Mg solute at the Σ9(114)[1-10] STGB in fcc Cu, solute swapped for a Cu atom 1.0 Å from the plane of the boundary, one per 1.08 nm² of boundary area by DFT (r2SCAN) (remark: this method missed its lab check) => segregation energy from a substitutional site in bulk Cu (negative if bound) -0.09 eV